Simulation summary

An ordered alloy with Ge on 1 of 8 Ga sites in GaN (space group P63mc) (WZ structure, P3m1 Ga7GeN8 cell, charge state q = 0, tension ∥ [0001], other σij = 0) was studied in DFT (r2SCAN) (remark: run without spin, though a magnetic state lies lower at the highest stress), where its transverse strain (along [2-1-10], at 1% tensile strain) equals -0.2 %, its transverse strain (along [2-1-10], at 2.5% tensile strain) equals -0.6 %, its transverse strain (along [2-1-10], at 5% tensile strain) equals -1.1 %, its transverse strain (along [2-1-10], at 7.5% tensile strain) equals -1.5 %, its transverse strain (along [2-1-10], at 10% tensile strain) equals -1.8 % and its transverse strain (along [2-1-10], at 11.2% tensile strain) equals -1.9 %. An In atom (neighbours O at 2.13, 2.16, 2.20, 2.21, 2.21 and 2.25 Å; nearest metal Zn at 3.03 Å; 6.15 Å from the defect) at an O vacancy holding one H (charge 0; as H on metal; the missing O was bonded to 1 In and 2 Ga; nearest metals Ga at 1.7 Å, Ga at 2.1 Å, In at 3.0 Å, Ga at 3.2 Å and Ga at 3.3 Å) in amorphous phase of In-Ga-Zn-O with 1:4:1 cation stoichiometry was studied in LAK on r²SCAN geometries (remark: a learned potential made the glass; it may ionize in a larger cell; this form is never the stable one in HSE06), where its net s spin on the atom (in its PAW sphere) equals 0.004 electrons, its net p spin on the atom (in its PAW sphere) equals 0.001 electrons and its net d spin on the atom (in its PAW sphere) equals 0.000 electrons. An O atom (bonded to 2 Si at 1.59 to 1.60 Å with an angle of 139°; 4.8 Å from the defect's centre; 3.5 Å into the amorphous SiO2 from the interface at the C face (000-1) of 4H-SiC) at an O vacancy (charge 0; 4.3 Å into the amorphous SiO2 from the interface at the C face (000-1) of 4H-SiC) in a stack of nitrogen-containing SiO2 on the ±(0001) surfaces of 4H-SiC was studied in hybrid DFT (HSE06) (remark: one small model of the interface), where its intrinsic-atomic-orbital (IAO) charge of O (ground state) equals -0.93 e. the reaction MoCp2Cl2* → Mo(cyclo[CCHCHCHCH])CpCl2* + H* on Mo(110) precovered with 11.4 Si per nm² (periodic surface cell of 1.75 square nanometres) was studied in rev-vdW-DF2 (remark: the surface itself rearranges), where its C-H distance in the transition state (breaking bond) equals 1.37 Å, its magnitude of the transition state's imaginary frequency (rigid slab) equals 651 cm-1, its net Bader charge on the adsorbate in the transition state equals -0.62 e and its zero-point correction to the forward barrier equals -0.19 eV.